[the RPA on the volume (on r2SCAN's orbitals)] HfCuGa in #194: volume in the random-phase approximation = 15.87 A^3/atom
[DFT-PBEsol] YMoC2 in #62: shear modulus G = 114 GPa, E-modulus = 290 GPa
[DFT-r2SCAN] ZnTa2N4(310) in #227: γ_surf = 1.76 J/m^2
[r2SCAN+DMFT at 600 K with a fixed double counting] Mn3Fe5 in #65: relative DMFT spectral weight of the magnetic ions at the poorer gap edge (taken as 0 for no gap or a gap set by a wide band) = 0.00 %
[r2SCAN+U+rVV10] Li2Cu5Si4O14 in #2: magnetic moment per atom = 0.00 μ_B/atom
[DFT (HSE06)] SnV2O6 in #12: HSE06 starting-point band gap for G0W0 = 2.25 eV
[DFT-HSE06] NaSrVO4 in Cmcm: calculated bandgap = 5.29 eV
[an optimally tuned hybrid with spin-orbit coupling] Ba2SrZn2P4 in C2/m: calculated bandgap = 0.58 eV